Simulation summary

1. the second intermediate in the aqueous cleavage of the Si-O bond of SiF3-OSi(OH)2F (a cluster model of SiO2) by F⁻, 3 further explicit waters, etchant at 1 mol/L, associative path; at this point: adduct: B3LYP-D4/C-PCM Si–O(leaving group) distance 1.723 Å
2. amorphous In-Ga-Zn oxide (In:Ga:Zn = 2:1:2), Zn atom (bonded to 4 O; 3.64 Å from the defect) at interstitial H (charge -1; as H on metal; nearest metals Zn at 1.6 Å, In at 2.0 Å, Zn at 2.8 Å, Zn at 3.5 Å and Zn at 3.6 Å): LAK on r²SCAN geometries (remark: such values missed their lab check; a learned potential made the glass; usually not the lowest form at this charge) ⁶⁷Zn quadrupole coupling constant (C_Q) 33.3 MHz